With transition-state theory on r²SCAN+rVV10, we obtain for the reaction NH2* + H2S → SH* + NH3 (surface group's replacement) on AlN(10-10) surface with one NH2 bonded to each topmost Al atom and one H to each topmost N atom (0.93 nm² supercell) (remark: not checked against measurements) a log10 of the rate constant of crossing the barrier in s⁻¹ (from an intermediate, 300 °C) of 2.2 and a log10 of the rate constant of crossing the barrier in s⁻¹ (from an intermediate, 400 °C) of 3.7.

With RPBE on r²SCAN geometries, we obtain for a substitutional Ag impurity at the N site in Nb2N (diniobium nitride) [P-31m] (the lowest of the inequivalent sites) (remark: not checked against measurements) a heat of solution of silver (references: bulk Ag, N2) of 8.14 eV.

Calculations on (cyclopentadienyl)tris(dimethylamido)hafnium adsorbed on a full inhibitor layer of HCOOH (bound by HCOOH → CHO2* + ½ H2; 7.6 per nm²) on Ru(0001) (clean surface) (lateral cell area 1.57 nm², under 10 Pa of gas) with transition-state theory on r²SCAN+rVV10 (remark: not checked against measurements; with estimated vibrations) yield a log10 of the equilibrium fractional coverage by the intact molecule at 250 °C, ignoring reactions of -5.3.

Calculations on the electron-induced fragmentation of gas-phase SeCl into Cl⁺, a neutral selenium atom and 2 outgoing electrons with PBE0-D3(BJ)//ωB97X-D3(BJ) (remark: not checked against measurements) yield a thermochemical threshold at 0 K of 15.79 eV.